First-principles data

According to rev-vdW-DF2, CH3O on Ir(111) with 2.5 Me-amd nm⁻² preadsorbed (1.61 nm² cell, Me-amd: N,N'-dimethylacetamidinate) has a net Bader charge on the adsorbate of -0.47 e, a work function change on adsorption of 0.01 eV and a highest harmonic wavenumber of the adsorbate of 2846 cm-1.

According to rev-vdW-DF2, SiH2Cl2 adsorbed on Si-terminated CoSi2(111) precovered with 3.6 CO per nm² (1.12 nm² cell) has a net Bader charge on the adsorbate of 0.00 e, a work function change on adsorption of -0.35 eV and a highest harmonic wavenumber of the adsorbate of 2219 cm-1.

At the r²SCAN+rVV10 level, C2H6/Si(111):Cl, with each top-layer Si bonded to a single Cl (molecular adsorbate, areal density 0.87 nm⁻²) shows a net Bader charge on the adsorbate of 0.00 e and a vacuum level shift on adsorption of 0.00 eV.

At the rev-vdW-DF2 level, NiCp(NO) adsorbed on Al/Ni-terminated NiAl(110) precovered with 22.4 Ni per nm² (supercell area of 0.94 nm²) (remark: the surface itself rearranges; the layer rearranges into a higher form than its reference, and a lower one may exist; an adsorbed state may be short-lived) shows a net Bader charge on the adsorbate of -0.45 e, a work function change on adsorption of -0.88 eV and a highest harmonic wavenumber of the adsorbate of 3103 cm-1.